First-principles data

r²SCAN+U+rVV10 predicts that RbNiCoCl$_6$ (P312) has an effective mass of conduction electrons within the a–b plane of 18 m₀ and a m$_e$* along c of 22 m₀.
r²SCAN+rVV10 gives C$_8$H$_{22}$I$_6$N$_2$ (P$\bar{1}$) an electron effective mass at 13° from [1$\bar{1}$1] of 0.79 m₀, an electron effective mass at 25° from [1$\bar{1}$$\bar{1}$] of 20 m₀ and an electron effective mass at 28° from [11$\bar{1}$] of 35 m₀.
r²SCAN+rVV10 gives C$_2$H$_5$O$_3$Re (P2$_1$/c) an electron effective mass along [010] of 12 m₀, a m$_e$* (17° from [001]) of 13 m₀ and an effective electron mass at 17° to the a* axis of 24 m₀.
r²SCAN+rVV10 predicts that CsAgTiCl$_6$ (P312) has an effective mass of conduction electrons within the a–b plane of 6.4 m₀ and a m$_e$* along c of 32 m₀.